Simulation summary

PBEsol run on (101) AgTi2 surface [I4/mmm, #139], 14.1 Å film finished: density of electronic states g(E) within roughly 0.2 eV on either side of the Fermi level = 1.015 states/eV per atom
HSE06 run on PbCu2Te3 [Cm, #8] finished: computed VBM–CBM gap = 0.00 eV
PBEsol run on Al3Fe8Sc [P3m1, #156], neutral v_Fe defect (site 1 of 4), 36-atom cell (remark: doubtful) finished: density of electronic states g(E) within roughly 0.4 eV on either side of the Fermi level = 1.018 states/eV per atom, spin polarisation near the Fermi level = -0.97 %, net spin magnetisation per cell = 21.74 μ_B, maximum site-projected spin moment = 1.580 μ_B
PBEsol run on (001) Ta2TiGe6 surface [C222, #21], 6.7 Å film finished: surface energy = 2.11 J m-2
SOGGA run on V2Ti, (10-10)-cut slab, about 13 Å thick finished: density of electronic states g(E) within roughly 0.2 eV on either side of the Fermi level = 1.661 states/eV per atom
LDA run on GaIn2Sc2N5 [Immm, #71], Cd_Sc defect, 1 in 6 (remark: doubtful: the moment doesn't fit the electron count, so bands are partly filled on this k-mesh) finished: net spin magnetisation per cell = 0.726 μ_B, maximum site-projected spin moment = 0.106 μ_B
BEEF-vdW run on Ca4Cu3Al [Pmm2], Pt substituting for Cu (site 1 of 3), 1 in 12 (remark: doubtful: it includes the strain energy of another functional's geometry) finished: substitutional energy = -1.79 eV
PET-OMat-S (machine-learned potential) run on ZnHf5 [Cmmm, #65] finished: wavenumber of the lowest-lying optical phonon at the Brillouin zone centre (negative if imaginary) = 87.32 cm^-1